With PBEsol, we obtain for MgGeN2 (magnesium germanium nitride) (R3m, No. 160) a heat of formation of -0.4 eV per atom.
Calculations on Au2BaSiTe3Se (P1, No. 1) (+1.6% strain applied along the [100] axis) with r2SCAN yield a strain energy of 0.573 meV per atom and a uniaxial stress (+ tensile, − compressive) of 0.348 GPa.
Calculations on NiGe (P4/nmm) with mBEEF yield a density of states N(E) averaged over approximately E_F ± 0.2 eV of 0.296 states/eV per atom and an average v_F of 6.522 10⁵ m/s.
With PBEsol, we obtain for CuIrSr2 (R3m, No. 160) a single-crystal elastic constant C13 of 9.47 GPa, a single-crystal elastic constant C33 of 29.97 GPa, a single-crystal elastic constant C44 of 4.54 GPa and a Poisson's ratio ν_H in the Hill approximation of 0.311.